DFT results

Q: What does HSE06 hybrid DFT give for Mn on Ga's site next to Sn on Ga's site in wurtzite GaN (space group P63mc) (charge +1, spin 2, about C1 symmetry, nucleus: Ga with 4 N at 1.92 to 1.96 Å, 3.26 Å from the atom with the most spin)?
A: The C_Q(⁶⁹Ga) is 10.8 MHz, the asymmetry parameter η is 0.70, the N↑ − N↓ in the atom's Voronoi cell is 0.013 electrons, the PAW-sphere s spin population of the atom is 0.004 electrons, the net p-electron spin within the atom's projector augmented-wave sphere is 0.006 electrons and the d-projected spin magnetization within the atom's PAW sphere is 0.003 electrons.